Calculated properties

Compound	System	Theory	Remark	Mean Ca–X distance (X = bonded atom) [Å]	Ca-site ECoN	Mean Be–X distance (X = bonded atom) [Å]	Be-site ECoN
wurtzite CaO with 1 Be on Ca sites in a 16-formula-unit supercell	P1 symmetry, relaxed to zero stress	r2SCAN+rVV10	not checked against measurements; the wurtzite cell's phonons weren't tested	2.308	4.8	1.616	3